Cr3PdB3 (Cmcm); r2SCAN meta-GGA; average Bader charge of Cr 0.94 e; average Bader charge of Pd -0.73 e; average Bader charge of B -0.69 e